r²SCAN gives Li at the bcc Mo Σ9 (114)[1-10] symmetric tilt GB (lowest-energy site, one solute atom per 0.84 nm²) a shortest Li-Mo distance from the solute of 2.74 Å, a Bader charge of the Li solute of 0.85 e and a Voronoi volume of the Li solute of 19.8 Å³.